Formula  Symmetry  Case  Theory  Remark  Highest zone-center phonon frequency [cm-1]
cubic Cu$_4$CoTa  #216  on the lattice of TaIrCu4  HSE06 hybrid DFT  without LO-TO splitting  388
monoclinic AlPd$_5$  #12  -  DFT (PBEsol)  without LO-TO splitting  245
tetragonal ordered In$_{0.5}$Al$_{0.5}$Bi  #115  on the lattice of InAlSb2  DFT (PBEsol)  without LO-TO splitting  314
orthorhombic PdV  #51  +1.5% uniaxial strain along [100], other dimensions held  MEAM (force field)  without LO-TO splitting  249
K2BaSnI6  R3  +1.6% uniaxial strain along [11-20], other dimensions held  r2SCAN meta-GGA  without LO-TO splitting  105
MoGaAs  P4/nmm  -  DFT (PBEsol)  without LO-TO splitting  298
monoclinic AlInSe$_2$Te  #8  +1.6% biaxial strain in the (001) plane  r2SCAN+D3(BJ)  without LO-TO splitting  312
hexagonal SnCu$_3$  #194  +0.75% shear strain between [1-100] and [11-20]  r2SCAN meta-GGA  without LO-TO splitting  224
cubic PtCo$_3$N  #221  -1% biaxial strain in the (001) plane  DFT (PBEsol)  without LO-TO splitting  611
monoclinic NbTaTi$_2$C$_4$  #10  -  DFT (PBEsol)  without LO-TO splitting  725
cubic LiCsSO$_4$  #216  -  AM05  without LO-TO splitting  1083
tetragonal Sn$_2$Ru$_2$LaCa  #99  +3% biaxial strain in the (001) plane  HSE12s  without LO-TO splitting  200